formula & case & functional & remark & result \\
\hline
low-density a-InGaZnO4 containing one V_O, ρ = 5.24 g cm⁻³ & 168-atom cell, configuration 8 & HSE06 + transition-state theory with r2SCAN prefactors & a learned potential made the glass; not checked against measurements & log D (base 10, D in cm²/s) for the +2 charge state at 100 °C -24.1; log D (base 10, D in cm²/s) for the +2 charge state at 200 °C -19.3; log D (base 10, D in cm²/s) for the +2 charge state at 300 °C -16.1; log D (base 10, D in cm²/s) for the +2 charge state at 400 °C -13.9 \\
amorphous SiO2 surface with an OH density of 4.1 nm⁻² & inhibitor layer of 1,2-ethanedithiol (bound by ethanedithiol → C2H5S2* + H*, opening a bond of the surface), simulation cell cross-section 1.45 nm² & ωB97M-V//r2SCAN+rVV10 & r2SCAN+rVV10 missed its lab check on layers' densities and losses; one patch of a glass that a learned potential made; sensitive to the site; the slab has a lower form; this layer may not form & maximum coverage before sites run out or added molecules gain over 1.3 eV less than the first 3.4 molecules per nm² \\